Computed values

compound & space group & system & method & remark & net spin moment of the cell [μB] & largest spin moment on one atom [μB] \\
\hline
monoclinic thallium tin sulfide (Tl2Sn2S3) & C2/c & In-for-Sn substitution (In_{Sn}), substitution level 1/8 & MGGAC & - & 1.022 & 0.348 \\
monoclinic scandium indium gallium nitride (Sc5In2GaN8) & Cm & neutral In vacancy (V_{In}) (site 2 of 2), 32 atoms per supercell & DFT (LDA) & doubtful: the moment doesn't fit the electron count, so bands are partly filled on this k-mesh & 1.628 & 0.260 \\
orthorhombic Al4GeSiO10 & Amm2 & N-for-O substitution (N_{O}) (site 4 of 6), substitution level 1/30 & AM05 & - & 1 & 0.552 \\
monoclinic magnesium vanadium oxide (Mg5VO6) & C2/m & neutral Mg vacancy (Vac_{Mg}) (site 3 of 3), 36 atoms per supercell & DFT-PBEsol & - & 7 & 1.843 \\